DFT results

formula & space group & functional & calculated band gap [eV] \\
\hline
Ta2Re2Se5Te3 & P3m1 & DFT (LDA) & 0.00 \\